With r2SCAN+D3(BJ)-ATM, we obtain for TiSnO₄ (space group No. 109) a maximum phonon frequency at Γ (simulation cell) of 786.7 cm-1. Calculations on InPbSb (space group No. 156) with DFT-r2SCAN yield a maximum phonon frequency at Γ (simulation cell) of 123.4 cm-1.